DFT results

Formula, Case, Functional, Remark, Result
amorphous InGaO_x (In/Ga = 3/1), "In atom (bonded to 6 O; 3.31 Å from the defect) at interstitial H (charge -1; as a hydroxyl; nearest metals In at 2.6 Å, In at 2.6 Å, In at 3.2 Å, Ga at 3.2 Å and In at 3.3 Å)", DFT-r2SCAN, "such values missed their lab check, which had only other elements; a learned potential made the glass; it may ionize in a larger cell; metals trap two of the electrons, and in HSE06 such forms are almost never as stable as charge +1", indium-115 quadrupolar coupling C_Q 149 MHz; asymmetry parameter η of the electric field gradient tensor 0.47
low-density amorphous InGaZnO4 (5.53 g/cm³), "In atom (bonded to 5 O; 2.84 Å from the defect) at interstitial H (charge -1; as a hydroxyl; nearest metals Ga at 2.4 Å, In at 2.6 Å, In at 2.8 Å, Ga at 2.8 Å and In at 2.8 Å)", HSE06 on r2SCAN geometries, "such values missed their lab check, which had only other elements; a learned potential made the glass; the structure isn't a minimum in HSE06; metals trap two of the electrons, and in HSE06 such forms are almost never as stable as charge +1; includes a lasting rearrangement of the glass", indium-115 quadrupolar coupling C_Q 277 MHz